Simulation summary

* Cu$_{2}$BeGeTe$_{4}$ (space group I$\bar{4}$), electron transport: HSE06 + SOC Seebeck coefficient (1e+18 cm⁻³ doping, 600 K) -464 μV K⁻¹, Seebeck coefficient (1e+19 cm⁻³ doping, 600 K) -301 μV K⁻¹, Seebeck coefficient (1e+20 cm⁻³ doping, 600 K) -143 μV K⁻¹, Seebeck coefficient (1e+21 cm⁻³ doping, 600 K) -59 μV K⁻¹
* Sc2TiO5 (space group Cmc21), electrons: HSE06 + SOC Seebeck coefficient (1e+18 cm⁻³ doping, 600 K) -780 μV K⁻¹, Seebeck coefficient (1e+19 cm⁻³ doping, 600 K) -582 μV K⁻¹, Seebeck coefficient (1e+20 cm⁻³ doping, 600 K) -384 μV K⁻¹, Seebeck coefficient (1e+21 cm⁻³ doping, 600 K) -188 μV K⁻¹
* SrLa2S2F4 (space group I4/mmm), holes: r²SCAN + SOC Seebeck coefficient (1e+18 cm⁻³ doping, 600 K) 683 μV K⁻¹, Seebeck coefficient (1e+19 cm⁻³ doping, 600 K) 485 μV K⁻¹, Seebeck coefficient (1e+20 cm⁻³ doping, 600 K) 295 μV K⁻¹, Seebeck coefficient (1e+21 cm⁻³ doping, 600 K) 152 μV K⁻¹
* SrCa$_{4}$O$_{5}$ (space group C2/m), electron transport: HSE06 + SOC Seebeck coefficient (1e+18 cm⁻³ doping, 600 K) -614 μV K⁻¹, Seebeck coefficient (1e+19 cm⁻³ doping, 600 K) -416 μV K⁻¹, Seebeck coefficient (1e+20 cm⁻³ doping, 600 K) -225 μV K⁻¹, Seebeck coefficient (1e+21 cm⁻³ doping, 600 K) -76 μV K⁻¹
* SrSnSeS (space group Pmm2), p-type carriers: HSE06 + SOC Seebeck coefficient (1e+18 cm⁻³ doping, 600 K) 413 μV K⁻¹, Seebeck coefficient (1e+19 cm⁻³ doping, 600 K) 236 μV K⁻¹, Seebeck coefficient (1e+20 cm⁻³ doping, 600 K) 108 μV K⁻¹
* HfZrO4 (space group P21/c), holes: r²SCAN + SOC Seebeck coefficient (1e+18 cm⁻³ doping, 600 K) 671 μV K⁻¹, Seebeck coefficient (1e+19 cm⁻³ doping, 600 K) 473 μV K⁻¹, Seebeck coefficient (1e+20 cm⁻³ doping, 600 K) 278 μV K⁻¹, Seebeck coefficient (1e+21 cm⁻³ doping, 600 K) 109 μV K⁻¹
* Mg$_{2}$Si$_{2}$As$_{3}$P (space group C2), electron transport: r²SCAN + SOC Seebeck coefficient (1e+18 cm⁻³ doping, 600 K) -462 μV K⁻¹, Seebeck coefficient (1e+19 cm⁻³ doping, 600 K) -270 μV K⁻¹, Seebeck coefficient (1e+20 cm⁻³ doping, 600 K) -128 μV K⁻¹
* CdGaPS (space group R3m), electron transport: HSE06 + SOC Seebeck coefficient (1e+18 cm⁻³ doping, 600 K) -331 μV K⁻¹, Seebeck coefficient (1e+19 cm⁻³ doping, 600 K) -152 μV K⁻¹, Seebeck coefficient (1e+20 cm⁻³ doping, 600 K) -56 μV K⁻¹